Compound	Symmetry	Case	Functional	Result
SrLa2S2F4	I4/mmm	holes	HSE06 + spin-orbit coupling	thermoelectric power (TEP) at 900 K with doping of 1e+18 per cubic centimetre 701 uV/K; thermoelectric power (TEP) at 900 K with doping of 1e+19 per cubic centimetre 503 uV/K; thermoelectric power (TEP) at 900 K with doping of 1e+20 per cubic centimetre 310 uV/K; thermoelectric power (TEP) at 900 K with doping of 1e+21 per cubic centimetre 153 uV/K
BaCa2(CO3)2F2	Cmcm	at 300 K	r²SCAN	phonon frequency at which cumulative κ_lat reaches 50% of the total 56 cm^-1; phonon frequency at which cumulative κ_lat reaches 90% of the total 242 cm^-1
monoclinic La₄N₂Se₃	#15	holes	r2SCAN + spin-orbit coupling	thermoelectric power (TEP) at 600 K with doping of 1e+18 per cubic centimetre 749 uV/K; thermoelectric power (TEP) at 600 K with doping of 1e+19 per cubic centimetre 551 uV/K; thermoelectric power (TEP) at 600 K with doping of 1e+20 per cubic centimetre 353 uV/K; thermoelectric power (TEP) at 600 K with doping of 1e+21 per cubic centimetre 160 uV/K
ZrSi2	Cmcm	-	r²SCAN	compressive thermal stress along a per unit temperature rise in a fixed cell at 300 K 3.7 MPa/K; b-axis thermal pressure coefficient at 300 K 2.8 MPa/K; temperature derivative of thermal pressure in the c direction at 300 K 3.4 MPa/K